Simulation summary

r²SCAN run on H at the Mo/SiO2 coincidence phase boundary, (110) plane of Mo against the O-terminated (0001) plane of α-quartz SiO2, one solute atom per 1.19 nm², with SiO2 strained -0.9% and -4.3% to fit a 17:6 surface-cell match at 4.7° rotation (remark: not checked against measurements; an idealized interface, with no sites tried inside the SiO2; the partner has distorted; the conductor would break within itself first; the fracture surfaces are metastable; the bare oxygen-rich face may have a lower form) finished: E_FS^seg, bulk Mo interstitial site to Mo fracture surface (negative if bound) = -1.53 eV